First-principles data

According to PBE, TaNbCN (Cm) (at 3 GPa) has a cell parameter a of 7.720 Å, a b lattice parameter of 2.995 Å, a unit-cell edge length c of 5.186 Å, a density of 11.19 g/cm3, a mean nearest-neighbor separation of 2.226 Å and a shortest Nb–neighbor distance in the first coordination shell of 2.228 Å. According to PBEsol, ordered Ge0.2Si0.8 (#12) has a cell parameter a of 12.84 Å, a b lattice parameter of 3.874 Å, a unit-cell edge length c of 9.483 Å, a density of 2.993 g/cm3, a mean nearest-neighbor separation of 2.358 Å and an interaxial angle β in the conventional cell of 119.5 deg. Experiment gives GeS (amorphous) a density of 3.31 g/cm³ (red-brown form, specific gravity). According to PBEsol, rock-salt GeS (Fm-3m) has a cell parameter a of 5.331 Å, a density of 4.588 g/cm3 and a mean nearest-neighbor separation of 2.666 Å. At the PBE level, ordered Ga0.5Al0.5N (#31) (ε_biax = +1.6% in the (001) plane) shows a cell parameter a of 3.223 Å, a b lattice parameter of 5.583 Å, a unit-cell edge length c of 5.097 Å, a density of 4.517 g/cm3, a mean nearest-neighbor separation of 1.932 Å and a shortest Ga–neighbor distance in the first coordination shell of 1.974 Å.